Crystal & Space group & Method & Calculated smallest direct gap [eV] \\
\hline
rhombohedral Ag1 Sc1 Se2 & #166 & rVV10 & 1.404 \\